Calculated properties

At the r2SCAN+rVV10 level, Nb2PbO6 [C2/c, monoclinic] shows a net spin moment of 0.00 μB/atom. According to r2SCAN, IrCoLa2O6 [P21/c, monoclinic] has a net spin moment of 0.40 μB/atom. According to HSEsol, Mo4Sr7O19 [C2/m, monoclinic] has a net spin moment of 0.00 μB/atom. At the r2SCAN level, Ti3LiN2 [P63/mmc, hexagonal] shows a net spin moment of 0.00 μB/atom.